First-principles data

## Bi2S2Se in No. 71
HSEsol results
calculated smallest direct gap: 1.356 eV